First-principles data

| Compound | Symmetry | Case | Functional | Remark | Result |
|---|---|---|---|---|---|
| MgZrNi4 | F-43m | - | DFT-r2SCAN | - | near-Fermi-level density of states (DOS, window half-width ≈ 0.2 eV) 0.578 states/eV per atom; Voigt–Reuss–Hill shear modulus 77.30 GPa; modulus of elasticity (Hill average) 200.8 GPa; c11 243.8 GPa; c12 127.6 GPa; c44 93.58 GPa |
| Mo5 Ta1 W4 | #123 | - | BLYP | doubtful: the k-mesh, or the interpolation on it, may be too coarse | near-Fermi-level density of states (DOS, window half-width ≈ 0.2 eV) 0.637 states/eV per atom |
| Sc4BiSe3 | Pmmm | - | HLE17 | - | near-Fermi-level density of states (DOS, window half-width ≈ 0.2 eV) 0.710 states/eV per atom |
| Ga1 Hf1 Ni1 | #189 | +1% axial strain in the [0001] direction | DFT-r2SCAN | - | near-Fermi-level density of states (DOS, window half-width ≈ 0.2 eV) 0.311 states/eV per atom |
| O1 P3 Zr4 | #65 | under +3.6% shear between [001] and [010] | DFT (LDA) | - | near-Fermi-level density of states (DOS, window half-width ≈ 0.2 eV) 0.498 states/eV per atom; energy difference ΔE with respect to the unstrained lattice 3.397 meV per atom; shear stress τ 1.915 GPa |
| As2 Cs3 In3 | #166 | - | rMGGAC | - | near-Fermi-level density of states (DOS, window half-width ≈ 0.2 eV) 1.113 states/eV per atom |
| Al1 Au2 Ba1 Sn1 | #129 | at p = 1 GPa | AM05 | - | near-Fermi-level density of states (DOS, window half-width ≈ 0.2 eV) 0.560 states/eV per atom |
| Co1 Cr1 Pt2 | #123 | biaxially strained by +4.5% in the (001) plane, cell otherwise fixed | DFT-PBEsol | doubtful | near-Fermi-level density of states (DOS, window half-width ≈ 0.2 eV) 1.221 states/eV per atom; ⟨v_F⟩ 2.342 10⁵ m/s; spin polarization near E_F 92.19 %; largest local magnetic moment (spin contribution) 2.888 μ_B; energy difference ΔE with respect to the unstrained lattice 78.36 meV per atom; average in-plane stress (tensile positive) 18.39 GPa |
| In1 Mg1 Zr1 | #129 | - | rSCAN | - | near-Fermi-level density of states (DOS, window half-width ≈ 0.2 eV) 0.610 states/eV per atom |
| Al1 Co4 Ge1 Mn2 | #123 | ε = +3% along [001], all other strain components zero | DFT-PBEsol | - | near-Fermi-level density of states (DOS, window half-width ≈ 0.2 eV) 0.433 states/eV per atom; spin polarization near E_F 89.99 %; largest local magnetic moment (spin contribution) 2.766 μ_B; energy difference ΔE with respect to the unstrained lattice 8.863 meV per atom; stress along the uniaxial loading direction (positive for tension) 8.290 GPa |
| Al5 Cu1 Ir1 Ti1 | #156 | - | DFT-PBEsol | - | near-Fermi-level density of states (DOS, window half-width ≈ 0.2 eV) 0.447 states/eV per atom |
| Al2 Mo4 Nb3 | #164 | - | WC | - | near-Fermi-level density of states (DOS, window half-width ≈ 0.2 eV) 0.661 states/eV per atom |
| Co1 Te4 Ti2 | #12 | - | BEEF-vdW | - | near-Fermi-level density of states (DOS, window half-width ≈ 0.2 eV) 0.801 states/eV per atom |
| Ni1 Rh5 | #123 | - | DFT (LDA) | - | near-Fermi-level density of states (DOS, window half-width ≈ 0.2 eV) 1.453 states/eV per atom |
| O6 Sr2 Ti1 W1 | #12 | ε = -2.4% along [100], all other strain components zero | DFT-r2SCAN | - | near-Fermi-level density of states (DOS, window half-width ≈ 0.2 eV) 0.280 states/eV per atom; energy difference ΔE with respect to the unstrained lattice 7.834 meV per atom; stress along the uniaxial loading direction (positive for tension) -8.109 GPa |
| Sn1 Ti1 | #139 | - | DFT-PBEsol | - | near-Fermi-level density of states (DOS, window half-width ≈ 0.2 eV) 0.964 states/eV per atom; ⟨v_F⟩ 3.224 10⁵ m/s |
| Mn1 S2 Te1 | #166 | biaxial ε_∥ = +1%, (0001) plane | DFT (LDA) | - | near-Fermi-level density of states (DOS, window half-width ≈ 0.2 eV) 0.685 states/eV per atom; ⟨v_F⟩ 3.702 10⁵ m/s; spin polarization near E_F -53.15 %; largest local magnetic moment (spin contribution) 1.884 μ_B; MAE density (easy axis if positive) -1.531 MJ/m³; orbital magnetic moment μ_L of the most magnetic species 0.019 μ_B |
| Al2 Ni5 Y1 | #139 | - | DFT-r2SCAN | - | near-Fermi-level density of states (DOS, window half-width ≈ 0.2 eV) 0.362 states/eV per atom |
| V2Al | I4/mcm | - | SOGGA | - | near-Fermi-level density of states (DOS, window half-width ≈ 0.2 eV) 0.920 states/eV per atom; spin polarization near E_F 1.94 %; largest local magnetic moment (spin contribution) 0.257 μ_B; total-energy difference E − E_I4/mmm 276.1 meV per atom |
| Ge2 Y1 | #191 | same cell size and shape as YSi2 | BLYP | - | near-Fermi-level density of states (DOS, window half-width ≈ 0.2 eV) 0.553 states/eV per atom; ⟨v_F⟩ 6.696 10⁵ m/s |
| anti-ThCr2Si2-type Er2BiO2 | - | at p = 2.5 GPa | DFT-PBEsol | - | near-Fermi-level density of states (DOS, window half-width ≈ 0.2 eV) 2.660 states/eV per atom; spin polarization near E_F -95.15 %; largest local magnetic moment (spin contribution) 2.698 μ_B |
| VWMoMn | P42/mmc | +1% uniaxial strain along [001] | DFT-r2SCAN | - | near-Fermi-level density of states (DOS, window half-width ≈ 0.2 eV) 0.375 states/eV per atom; energy difference ΔE with respect to the unstrained lattice 1.737 meV per atom; stress along the uniaxial loading direction (positive for tension) 4.211 GPa |
| Lu2 Mo1 W1 | #99 | - | DFT-r2SCAN | - | near-Fermi-level density of states (DOS, window half-width ≈ 0.2 eV) 0.700 states/eV per atom; ⟨v_F⟩ 3.769 10⁵ m/s |
| Ru2Al3 | I4/mmm | -1.5% uniaxial strain along [100] | DFT-HSE06 | - | near-Fermi-level density of states (DOS, window half-width ≈ 0.2 eV) 0.184 states/eV per atom |
| InTe | Pm-3m | at 1.5 GPa | DFT-r2SCAN | - | near-Fermi-level density of states (DOS, window half-width ≈ 0.2 eV) 0.575 states/eV per atom; ⟨v_F⟩ 7.527 10⁵ m/s |
| Ir3 Si4 | #166 | - | vdW-DF-cx | - | near-Fermi-level density of states (DOS, window half-width ≈ 0.2 eV) 0.284 states/eV per atom |
| As2 Pd5 Sn1 | #71 | same cell size and shape as Ni5SnAs2 | optB86b-vdW | - | near-Fermi-level density of states (DOS, window half-width ≈ 0.2 eV) 0.387 states/eV per atom |
| CuGeF6 | R-3 | on the lattice of CuSiF6 | DFT-r2SCAN | - | near-Fermi-level density of states (DOS, window half-width ≈ 0.2 eV) 0.618 states/eV per atom; spin polarization near E_F -100 %; largest local magnetic moment (spin contribution) 0.810 μ_B |
| Be2SnPbBi4 | I-4 | on the lattice of Be2SnPbSb4 | DFT-r2SCAN | - | near-Fermi-level density of states (DOS, window half-width ≈ 0.2 eV) 0.096 states/eV per atom |
| C1 Cd1 Hf1 Zr1 | #38 | under +3.38% shear between [100] and [010] | DFT-r2SCAN | - | near-Fermi-level density of states (DOS, window half-width ≈ 0.2 eV) 0.335 states/eV per atom; energy difference ΔE with respect to the unstrained lattice 6.066 meV per atom; shear stress τ 3.312 GPa |
| Ir6 Ta1 W1 | #187 | biaxial ε_∥ = +2%, (0001) plane | DFT-HSE06 | - | near-Fermi-level density of states (DOS, window half-width ≈ 0.2 eV) 0.299 states/eV per atom |
| Co1 Ga6 La1 | #123 | - | DFT (LDA) | - | near-Fermi-level density of states (DOS, window half-width ≈ 0.2 eV) 0.420 states/eV per atom |